When R3c BiAlO₃ (112̄0) on a F4̄3m SiGe (110) substrate is calculated with r2SCAN+rVV10, the work of separation W_sep is 2.46 J/m2, the shortest interfacial contact distance is 1.66 Å and the interfacial dipole is -0.860 eV.